[r2SCAN] SiO₂ [No. 169]: strain at the best match to 4H-SiC(0001) that keeps its symmetry = 13.8 %, smallest cell that fits 4H-SiC(0001) within 2% = 131 Å², strain at the best simple match to 4H-SiC(0001) that keeps its symmetry = 13.8 %, strain at the best simple match to 4H-SiC(0001) = 13.8 %
[r2SCAN] Ta3GeC2 [P63/mmc]: strain at the best match to 4H-SiC(0001) that keeps its symmetry = 2.2 %, smallest cell that fits 4H-SiC(0001) within 2% = 107 Å², strain at the best simple match to 4H-SiC(0001) that keeps its symmetry = 2.2 %, strain at the best simple match to 4H-SiC(0001) = 2.2 %
[r2SCAN] YRh₆Ge₄ [No. 187]: strain at the best match to 4H-SiC(0001) that keeps its symmetry = 13.9 %, smallest cell that fits 4H-SiC(0001) within 2% = 66 Å², strain at the best simple match to 4H-SiC(0001) that keeps its symmetry = 13.9 %, strain at the best simple match to 4H-SiC(0001) = 13.9 %